We ran HSE06 + transition-state theory with a kT/h prefactor on a Si dangling bond with two C back-bonds and one N back-bond near the nitridated SiO$_2$/4H-SiC(11-20) interface (0.6 Å into the 4H-SiC from interface 1, total charge 0, reaction: Si-F + H2O → Si-OH + HF) (remark: one path at one site in one model; an end point may not be fully relaxed; more than one step, with one saddle converged; not checked against measurements) and found that its decadic logarithm of the ZPVE-corrected rate constant of the reverse reaction in s⁻¹ at 125 °C is 9.0 and its decadic logarithm of the ZPVE-corrected rate constant of the reverse reaction in s⁻¹ at 400 °C is 10.8.
When the reaction acac* → CH3C(O)CHC(CH2)O* + H* on Al-terminated θ-CuAl2(001) (acac: acetylacetonate) is calculated with harmonic transition-state theory on rev-vdW-DF2 (remark: this method missed its lab check on barriers; the surface itself rearranges), the lg(k_fwd/s⁻¹) at 200 °C is 2.3, the lg(k_fwd/s⁻¹) at 300 °C is 4.1, the lg(k_fwd/s⁻¹) at 400 °C is 5.3 and the log10 of the reverse rate constant in s⁻¹ at 300 °C, per site at unit coverages is 3.1.
We ran PBE0-D3(BJ) on gaseous Co(acac)2 (acac: acetylacetonate) and found that its μ is 0.01 D, its HOMO energy is -6.49 eV, its computed HOMO-LUMO gap is 5.32 eV, its vibrational energy at 0 K is 593.3 kJ/mol and its Sm° (T = 298 K) is 562 J/(mol K).
We ran ωB97M-V//ωB97X-D3(BJ) on gaseous C6H6O3P (SMILES [O]P(=O)(O)c1ccccc1) (remark: not checked against measurements) and found that its adiabatic electron affinity is 4.23 eV.
When the aqueous cleavage of the Ga-O bond of Ga(OH)2(H2O)-OIn(OH)2(H2O) (a cluster model of an oxide of In, Ga, Zn or Sn, such as IGZO or ITO) by HF (3 further explicit waters, etchant at 1 mol/L, a path on which the metal first binds the new group) is calculated with r2SCAN-D4/SMD//B3LYP-D4 (remark: this method missed its lab check; the metal has fewer neighbors than in many solids, so may react far more easily than its film; the metal may hold too few waters; ωB97M-V's barriers on metals are below measured ones; forms with a further bridge, which can be much lower, were left out), the largest free energy barrier at 25 °C measured from the reactants or any preceding minimum is 29.9 kJ/mol and the lg(k/s⁻¹) per bond from Eyring theory at 25 °C and c(etchant) = 1 mol/L is 7.6.
We ran r2SCAN-D4//ωB97X-D3(BJ) on the gas-phase dissociative ionization e⁻ + IrCp(CO)(NMe3) → IrCp(CO) + NMe3⁺ + 2 e⁻ (remark: not checked against measurements; a ground state's spin is unsure) and found that its 0 K thermochemical threshold energy is 9.08 eV.
When an In atom (bonded to 6 O at 2.12 to 2.36 Å) in amorphous In-Ga-Zn-O (In:Ga:Zn = 10:1:1) (quenched structure 4, no defects) is calculated with HSE06 on r2SCAN geometries (remark: such values missed their lab check, which had only other elements; a learned potential made the glass; the sign means little, as η is near 1), the ¹¹⁵In quadrupole coupling C_Q (eQV_zz/h) is -169 MHz.
When 3-hexyne adsorbed on bare Pt(111) (1.07 nm² cell) is calculated with r2SCAN+rVV10 (remark: its electronic state is in doubt), the energy of molecular adsorption, with negative values meaning bound is -3.26 eV.
When the product complex of the vapor-phase ligand redistribution GeCl₄ + AlH₃ → GeHCl₃ + AlH₂Cl (singlet spin state) is calculated with PBE0-D3(BJ)//ωB97X-D3(BJ) (remark: not checked against measurements), the enthalpy at 298 K with respect to the infinitely separated reactants is -139.7 kJ/mol.
We ran DFT (r2SCAN) on the 91 O atoms in amorphous In-Ga-Zn oxide (In:Ga:Zn = 2:1:2) (defect-free, quenched sample 3) (remark: not checked against measurements; a learned potential made the glass) and found that its standard deviation of the initial-state O 1s core-level shift across atoms is 0.32 eV, its most negative deviation of the initial-state oxygen 1s binding energy from its mean is -0.75 eV and its largest upward shift of the O 1s core-level binding energy from its site-averaged value (initial-state model) is 0.59 eV.
When an In atom (bonded to 4 O at 2.03 to 2.18 Å) in amorphous In-Zn-O with In:Zn = 2:1 (quenched structure 1, no defects) is calculated with DFT (r2SCAN) (remark: such values missed their lab check, which had only other elements; a learned potential made the glass), the ¹¹⁵In quadrupole coupling C_Q (eQV_zz/h) is -286 MHz and the electric field gradient asymmetry parameter is 0.76.
When N-doped amorphous Ga-Zn-O (one N_O, Ga:Zn = 1:2) (where the host O had one 1.89 Å bond to Ga and three bonds to Zn of 1.96, 2.01 and 2.02 Å) is calculated with HSE06 (relaxed in HSE06) (remark: a learned potential made the glass; not checked against measurements, and a related check on crystals missed; one site in one model), the E_CBM - E(1+/0) is 0.74 eV, the E_CBM - E(0/1−) is 0.97 eV, the E(1+/1−) - E_VBM is 1.97 eV, the E(1+/0) - E_VBM is 2.08 eV and the E(0/1−) - E_VBM is 1.86 eV.